PBE+SOC gives SiGe (space group I-4m2) an E_form of 0.32 eV/atom.

Experimentally, unstrained GaN (wurtzite, P63mc) has a = 3.19, c = 5.19 Å (300 K) and a density of 6.085 g/cm³. DFT (PBEsol) predicts that wurtzite GaN (space group P63mc) (-2% biaxial strain in the (0001) plane) has an a-axis length of 3.118 Å, a unit-cell edge length c of 5.234 Å, a density ρ of 6.311 g/cm³, an average nearest-neighbor distance ⟨dNN⟩ of 1.922 Å, a shortest bond length from Ga to its first coordination sphere of 1.922 Å and a distance from Ga to its farthest first-shell neighbor of 1.944 Å.

DFT (PBE) predicts that rhombohedral AgCrTe2 (space group R3m) ((0001) plane strained biaxially by +1%) (remark: without LO-TO splitting) has an ω_max(Γ) of 214 cm⁻¹.

In the lab, TiFeO3 (R-3) shows an ordered moment of 4 μB (ilmenite, for Fe). DFT (r2SCAN) gives ilmenite (TiFeO3) a mean density of states in a window of roughly ±0.2 eV centred on EF of 0.183 states/eV per atom, a spin polarisation in the vicinity of the Fermi level of -100 % and a highest spin magnetic moment among all atomic sites of 3.704 Bohr magnetons.

RPBE predicts that orthorhombic Rb2Se3 (space group Cmc2_1) (ε_[010] = -1.5%, uniaxial) has an electron effective mass m* of 0.47 mₑ.

DFT (PBE) gives tetragonal LiAlSi (space group P4/nmm) a mean density of states in a window of roughly ±0.2 eV centred on EF of 0.166 states/eV per atom.

DFT-LDA gives orthorhombic HfZr2TiN4 (space group Pmm2) ((001) plane strained biaxially by +3%) a mean density of states in a window of roughly ±0.2 eV centred on EF of 0.374 states/eV per atom.

MACE-MPA-0 (machine-learned potential) predicts that Fe6AgNi (space group P-6m2) has a Voigt–Reuss–Hill shear modulus of 27.45 GPa, an E_VRH of 76.89 GPa, a C11 of 165.4 GPa, a C12 of 134.3 GPa, a C13 of 80.63 GPa and a C33 of 236.4 GPa.

DFT (r2SCAN) predicts that hexagonal TaAs (space group P-62m) has a mean density of states in a window of roughly ±0.2 eV centred on EF of 0.344 states/eV per atom.

DFT (PBE) gives hexagonal SbIn2Bi3 (space group P-6m2) (+3% equibiaxial strain in (10-10), other strain components zero) (remark: doubtful: the k-mesh, or the interpolation on it, may be too coarse) a mean density of states in a window of roughly ±0.2 eV centred on EF of 0.658 states/eV per atom.

optB86b-vdW predicts that cubic YHF (space group F-43m) (at p = 4 GPa) has a mean density of states in a window of roughly ±0.2 eV centred on EF of 0.396 states/eV per atom and a ⟨vF⟩ of 4.504 10⁵ m/s.

optB88-vdW gives AgInPI (space group R3m) a mean density of states in a window of roughly ±0.2 eV centred on EF of 0.302 states/eV per atom and a ⟨vF⟩ of 5.077 10⁵ m/s.

MACE-MPA-0 (machine-learned potential) gives Pb2LaNbO6 (space group Pmm2) (-3% uniaxial strain along [001]) a volume of 17.9 Å3/atom.

DFT (PBEsol) predicts that rhombohedral Ga4NPAs2 (space group R3m) has a volume of 19.1 Å3/atom.

HSE06@PBE predicts that monoclinic In2AlGaSe6 (space group Cm) has a calculated bandgap energy of 1.03 eV.

DFT (r2SCAN) predicts that FeVO3 (space group R3c) (+3% biaxial strain in the (0001) plane) has an a-axis length of 5.200 Å, a unit-cell edge length c of 13.17 Å, a density ρ of 4.999 g/cm³, an average nearest-neighbor distance ⟨dNN⟩ of 1.974 Å, a shortest bond length from Fe to its first coordination sphere of 2.018 Å and a distance from Fe to its farthest first-shell neighbor of 2.193 Å.

DFT (PBEsol) predicts that AuSn3 (space group I4/mmm) (on the lattice of AuIn3) has an average nearest-neighbor distance ⟨dNN⟩ of 3.151 Å and an average distance from the Sn site to its 12 nearest neighbors of 3.168 Å.

PET-OMat-S (machine-learned potential) gives rhombohedral Sc2RuFeO6 (space group R3) a volume of 11.3 Å3/atom.

rev-vdW-DF2 predicts that W2Ti2S7Se (space group Pm) has a volume of 19.0 Å3/atom.

DFT (r2SCAN) gives monoclinic NbTi3O8 (space group Cm) a volume of 12.4 Å3/atom.

PET-OMat-S (machine-learned potential) predicts that orthorhombic WTa6 (space group Fmmm) has an E_form of -0.01 eV/atom.

PET-OMAD-S+D3(BJ) (machine-learned potential) predicts that hexagonal SnSiC2 (space group P6_3mc) ((0001) plane strained biaxially by -0.8%) has a volume of 12.7 Å3/atom.

DFT (PBE) gives tetragonal Nd2SbO2 (space group I4/mmm) ((110) plane strained biaxially by +2%) (remark: doubtful) a mean density of states in a window of roughly ±0.2 eV centred on EF of 1.879 states/eV per atom.

rigid-ion Morse (force field) predicts that monoclinic Zr3GeO8 (space group P2/m) (remark: without LO-TO splitting) has an ω_max(Γ) of 944 cm⁻¹.